Calculated properties

rev-vdW-DF2 predicts that lithium gold tungsten chloride (LiAuWCl$_6$) (R3) has a formation energy of -0.9 eV/atom. MACE-MPA-0 (machine-learned potential) predicts that Fe9PtPd2 (P4/mmm) (+1% biaxial strain in the (001) plane) has an energy relative to the unstrained cell of 0.336 meV/atom and a mean in-plane stress, positive in tension of 0.375 GPa. PBE+D3(BJ) predicts that Ge$_3$S$_2$Se$_4$ (P3m1) (constrained to the Sn$_3$S$_2$Se$_4$ lattice) has a mean distance to the nearest neighbour of 2.598 Å and a mean distance from the Ge site to its 6 nearest neighbours of 2.605 Å. DFT-PBE gives cobalt platinum nickel silicide (Co$_3$PtNi$_4$Si$_4$) (Pm) (+1.2% [010]/[100] shear strain) a mean distance to the nearest neighbour of 2.315 Å, a shortest distance from Ni to its first shell of neighbours of 2.331 Å and a longest distance from Ni to its first shell of neighbours of 2.782 Å. DFT-PBE predicts that a two-dimensional structure of tungsten disulfide (WS$_2$) (remark: doubtful) has a work function of 5.6 eV. DFT-PBE gives Mg2CdZnS4 (I-42m) (-1.2% biaxial strain in the (001) plane) a lowest optical phonon at the zone centre (negative if imaginary) of 75.71 cm⁻¹, a mean electronic relative permittivity of 4.918, a long-wavelength refractive index (mean over directions) of 2.218 and a birefringence (extraordinary less ordinary index) of -0.024. DFT-PBEsol gives TiSnS$_2$Se$_2$ (P2/m) (constrained to the TiPtS$_2$Se$_2$ lattice) a density of states within about 0.2 eV of the Fermi level of 0.217 states/eV per atom. DFT (r2SCAN) gives Cs$_4$Si$_3$S$_3$ (Fmm2) a formation energy of -0.6 eV/atom.